DFT results

formula & space group & theory & result \\
\hline
LaRh2IrB & No. 123 & r2SCAN & main component Vzz of the EFG tensor at B -0.44 ×10²¹ V/m²; EFG asymmetry parameter η at the B site 0.00; modulus of the boron nuclear quadrupole coupling e²Qq/h 0.432 MHz; position of the highest-frequency peak in the boron NQR spectrum 0.216 MHz \\
Ta3SBr7 & Cm & r2SCAN+rVV10 & main component Vzz of the EFG tensor at S -1.47 ×10²¹ V/m²; EFG asymmetry parameter η at the S site 0.02; modulus of the sulfur nuclear quadrupole coupling e²Qq/h 2.47 MHz; position of the highest-frequency peak in the sulfur NQR spectrum 1.24 MHz \\
LaIn3Te4 & No. 166 & r2SCAN+rVV10 & main component Vzz of the EFG tensor at La -0.34 ×10²¹ V/m²; EFG asymmetry parameter η at the La site 0.00; modulus of the lanthanum nuclear quadrupole coupling e²Qq/h 1.67 MHz; position of the highest-frequency peak in the lanthanum NQR spectrum 0.359 MHz \\
BiSb3S6 & P21/m & r2SCAN+rVV10 & main component Vzz of the EFG tensor at Bi 5.86 ×10²¹ V/m²; EFG asymmetry parameter η at the Bi site 0.09; modulus of the bismuth nuclear quadrupole coupling e²Qq/h 59.8 MHz; position of the highest-frequency peak in the bismuth NQR spectrum 9.97 MHz \\
Ba2InSn8 & P-1 & r2SCAN & main component Vzz of the EFG tensor at Ba 4.19 ×10²¹ V/m²; EFG asymmetry parameter η at the Ba site 0.74; modulus of the barium nuclear quadrupole coupling e²Qq/h 23.9 MHz; position of the highest-frequency peak in the barium NQR spectrum 13.0 MHz; main component Vzz of the EFG tensor at In -16.5 ×10²¹ V/m²; EFG asymmetry parameter η at the In site 0.41 \\
Rb2KRhF6 & I4/m & r2SCAN & main component Vzz of the EFG tensor at Rb -2.28 ×10²¹ V/m²; EFG asymmetry parameter η at the Rb site 0.00; modulus of the rubidium nuclear quadrupole coupling e²Qq/h 7.37 MHz; position of the highest-frequency peak in the rubidium NQR spectrum 3.69 MHz; main component Vzz of the EFG tensor at K 0.20 ×10²¹ V/m²; EFG asymmetry parameter η at the K site 0.00 \\
PrSbTe & P4/nmm & r2SCAN+rVV10 & main component Vzz of the EFG tensor at Sb -45.1 ×10²¹ V/m²; EFG asymmetry parameter η at the Sb site 0.00; modulus of the antimony nuclear quadrupole coupling e²Qq/h 593 MHz; position of the highest-frequency peak in the antimony NQR spectrum 178 MHz \\
Ta4Nb3Fe & No. 123 & r2SCAN & main component Vzz of the EFG tensor at Fe -4.15 ×10²¹ V/m²; EFG asymmetry parameter η at the Fe site 0.00 \\
ordered Ta1.5Nb1.5Ir & No. 155 & r2SCAN & main component Vzz of the EFG tensor at Ta 15.2 ×10²¹ V/m²; EFG asymmetry parameter η at the Ta site 0.00; modulus of the tantalum nuclear quadrupole coupling e²Qq/h 1166 MHz; position of the highest-frequency peak in the tantalum NQR spectrum 250 MHz; main component Vzz of the EFG tensor at Nb 7.80 ×10²¹ V/m²; EFG asymmetry parameter η at the Nb site 0.00 \\
Ti2RhAu & No. 123 & r2SCAN & main component Vzz of the EFG tensor at Ti 1.42 ×10²¹ V/m²; EFG asymmetry parameter η at the Ti site 0.00; modulus of the titanium nuclear quadrupole coupling e²Qq/h 8.49 MHz; position of the highest-frequency peak in the titanium NQR spectrum 1.82 MHz; main component Vzz of the EFG tensor at Rh 5.86 ×10²¹ V/m²; EFG asymmetry parameter η at the Rh site 0.00 \\
Sr6CdSn(BO3)6 & R-3 & r2SCAN & main component Vzz of the EFG tensor at Sn 2.39 ×10²¹ V/m²; EFG asymmetry parameter η at the Sn site 0.00; main component Vzz of the EFG tensor at B 2.68 ×10²¹ V/m²; EFG asymmetry parameter η at the B site 0.34; modulus of the boron nuclear quadrupole coupling e²Qq/h 2.63 MHz; position of the highest-frequency peak in the boron NQR spectrum 1.34 MHz \\
CuPd2Se2 & No. 72 & r2SCAN & main component Vzz of the EFG tensor at Cu 1.83 ×10²¹ V/m²; EFG asymmetry parameter η at the Cu site 0.32; modulus of the copper nuclear quadrupole coupling e²Qq/h 9.72 MHz; position of the highest-frequency peak in the copper NQR spectrum 4.94 MHz; main component Vzz of the EFG tensor at Se -2.00 ×10²¹ V/m²; EFG asymmetry parameter η at the Se site 0.40 \\